We ran DFT (PBEsol) on Al7P4Sb3 (R3m) (remark: doubtful: the gap is so narrow that the bands may be crossed or inverted) and found that its calculated band gap is 0.13 eV.
When SrPd2GeP (I4mm) is calculated with DFT (PBEsol), the density of states within about 0.2 eV of the Fermi level is 0.461 states/eV per atom, the shear modulus (Hill average) is 45.55 GPa, the Young's modulus (Hill average) is 119.0 GPa, the elastic constant C11 is 172.4 GPa, the elastic constant C12 is 46.52 GPa and the elastic constant C13 is 81.50 GPa.
When delta-Sb2Te (+3% biaxial strain in the (0001) plane) is calculated with r2SCAN+D3(BJ), the lowest optical phonon at the zone centre (negative if imaginary) is 24.54 cm⁻¹.
When K2InF5 (P4/mmm) is calculated with PET-MAD-S 1.6 (machine-learned potential), the lowest optical phonon at the zone centre (negative if imaginary) is -67.81 cm⁻¹.
When Co2SnGe2 (P-3m1) is calculated with PET-OMat-S (machine-learned potential), the elastic constant C44 is 41.43 GPa, the Poisson's ratio (Hill average) is 0.360, the longitudinal speed of sound in a polycrystal is 4.474 km/s, the transverse speed of sound in a polycrystal is 2.093 km/s and the elastic Debye temperature is 280.1 K.
When InGaAl3P5 (Imm2) is calculated with MACE-MPA-0+D3(BJ) (machine-learned potential), the bulk modulus is 92 GPa.
We ran vdW-DF3-opt2 on HfNbO4 (I-4m2) and found that its density of states within about 0.2 eV of the Fermi level is 0.829 states/eV per atom.
We ran HSE06 hybrid DFT on Y4AgAu3Te2 (Imm2) and found that its calculated band gap is 0.00 eV.
When rock salt chromium monocarbide (+1.6% biaxial strain in the (110) plane, other dimensions held) is calculated with PBEsol+DMFT, the largest lasting moment of a d shell in the paramagnet is 0.819 μB, the largest instantaneous moment of a d shell is 2.068 μB and the mass enhancement of the quasiparticles is 1.893.
We ran PET-OMAD-S (machine-learned potential) on CdZn4Se4Te (Cm) and found that its bulk modulus is 56 GPa.
We ran DFT (PBEsol) on FrRb2Ag3As2 (R-3m) (on the lattice of FrRb2Ag3P2) (remark: doubtful) and found that its mean electronic relative permittivity is 8.362 and its long-wavelength refractive index (mean over directions) is 2.892.
We ran r2SCAN meta-GGA on FeCoNiZnN (Pmmm) and found that its density is 7.896 g/cm³, its mean distance to the nearest neighbour is 2.031 Å, its mean distance from Fe to its 2 nearest neighbours is 1.880 Å and its mean distance from Co to its 2 nearest neighbours is 1.866 Å.